DFT results

| compound | space group | case | method | result |
|---|---|---|---|---|
| monoclinic silver cadmium gallium telluride AgCdGaTe₃ | #8 | Cm-ordered, unlike-pair fraction 57% | PET-OMAD-S+D3(BJ) (machine-learned potential) | heat of formation -0.15 eV/atom |
| orthorhombic Cd₂Pb₂SeTe₃ | #38 | - | SOGGA | atomic volume 37.8 Å3/atom |